First-principles data

PET-OMAD-S (machine-learned potential) run on ordered Mg1.75Zn0.25Ge (P-43m, No. 215) (remark: doubtful: the cell and its end members may not have kept one structure) finished: alloy formation enthalpy from the Fm-3m parent compounds Mg2Ge and Zn2Ge = 6.840 meV atom⁻¹
WC run on ordered Mg0.25Zn1.75Ge (P-43m, No. 215) (remark: doubtful: the cell and its end members may not have kept one structure) finished: alloy formation enthalpy from the Fm-3m parent compounds Mg2Ge and Zn2Ge = 1.388 meV atom⁻¹